At the ωB97M-V//r2SCAN+rVV10 level, the reaction Ru(tmm)(CO)3 → Ru(tmm)(CO)2* + CO (Ru(tmm)(CO)3 = tricarbonyl(trimethylenemethane)ruthenium) at a full inhibitor layer of trimethoxy(propyl)silane (bound by Si(nPr)(OMe)3 + H* → SiC5H13O2* + CH4O; 2.8 per nm²) on amorphous SiO2 with 4.1 OH/nm² (1.45 nm² cell) (remark: not checked against measurements; a structure isn't fully relaxed; from a constrained structure, not a true saddle; one patch of a glass that a learned potential made; the slab has a lower form) shows an E_TS relative to the separated reactants of 5.87 eV, a ΔE‡ (from the adsorbed state) of 6.38 eV and a ΔE‡ shift of the TS level by the inhibitor (inhibited − uninhibited, best site on each) of 5.03 eV.